First-principles data

Within r2SCAN on r2SCAN+rVV10 geometries, intact adsorbed iPrOH on pristine Pd(111) (adsorption density 0.95 nm⁻²) is found to have a work function with the adsorbate of 4.33 eV. Reacted EtOH (split into C2H5O (on Ti) and H (on Ti)) on pristine Ti(0001) (adsorption density 0.84 nm⁻²) was studied in r2SCAN on r2SCAN+rVV10 geometries (remark: other products may be lower), where its work function with the adsorbate equals 3.93 eV. Within r2SCAN on r2SCAN+rVV10 geometries, intact adsorbed C2H2 on bare (100) face of TiN (adsorption density 0.86 nm⁻²) is found to have a work function with the adsorbate of 3.37 eV. Within r2SCAN on r2SCAN+rVV10 geometries, intact adsorbed AlH3(NEtMe2) on bare Cu(111) (coverage 1.14 per nm²) (remark: at best metastable, as a reacted form is lower) is found to have a work function with the adsorbate of 2.97 eV.